hybrid DFT (HSE06) gives Al3CoY3Si2 (space group P-62m, no. 189) a heat of formation of -0.7 eV/atom.